Computed values

When BaPd2Se4 (P21/m, #11) is calculated with r2SCAN+rVV10, the elastic constant (C44) is 19.4 GPa, the elastic constant (C55) is 23.7 GPa, the elastic constant (C66) is 19.1 GPa, the elastic constant (C15) is -8.7 GPa, the elastic constant (C25) is -13.2 GPa and the elastic constant (C35) is 0.1 GPa. We ran r2SCAN meta-GGA on AgNpO2(SeO3) (P-1, #2) and found that its elastic constant (C24) is -0.7 GPa, its elastic constant (C25) is 1.9 GPa, its elastic constant (C26) is 4.4 GPa, its elastic constant (C34) is 0.7 GPa, its elastic constant (C35) is 8.7 GPa and its elastic constant (C36) is -1.0 GPa. We ran r2SCAN meta-GGA on Sc2AlCrS6 (R3, #146) and found that its elastic constant (C15) is -5.1 GPa. When Hf3Ru2Au (P4/mmm, #123) is calculated with r2SCAN meta-GGA, the elastic constant (C11) is 329 GPa, the elastic constant (C12) is 99.5 GPa, the elastic constant (C13) is 138 GPa, the elastic constant (C33) is 263 GPa, the elastic constant (C44) is 71.5 GPa and the elastic constant (C66) is 61.4 GPa.